formula, system, functional, shortest Ru-Cu distance [Å], shortest Ru-Ru distance [Å], Bader charge of the Ru solute [e], "expansion normal to the boundary, relative to the clean one [Å]"
Ru at the Σ3 (112)[1-10] symmetric tilt grain boundary in fcc Cu, "substituting for Cu, 6.39 solute atoms per nm²", r2SCAN, 2.52, 2.53, -0.15, 0.09